At the rev-vdW-DF2 level, the elementary step Mo(PF2)2(PF3)2* + * → Mo(PF2)(PF3)2* + PF2* on Mo(110) (remark: an earlier saddle may be higher) shows a molybdenum-fluorine distance in the activated complex (bond being broken) of 2.89 Å, a transition-state imaginary-mode wavenumber with immobile slab atoms, sign dropped of 43 cm⁻¹, a transition-state net Bader charge of the adsorbate of -1.36 e and a ΔE_ZPE‡ for the forward reaction of -0.02 eV.
At the rev-vdW-DF2 level, Mo(NH2)(HF)F5_ads → Mo(NH2)F5_ads + HF_ads on Mo2N(001) (β phase, Mo/N surface termination) shows a molybdenum-fluorine distance in the activated complex (bond being broken) of 2.92 Å, a transition-state imaginary-mode wavenumber with immobile slab atoms, sign dropped of 52 cm⁻¹, a transition-state net Bader charge of the adsorbate of -1.42 e and a ΔE_ZPE‡ for the forward reaction of -0.01 eV.